Calculated properties

PBEsol run on orthorhombic Co4MnNi3B4 (Amm2, No. 38) finished: computed energy band gap = 0.00 eV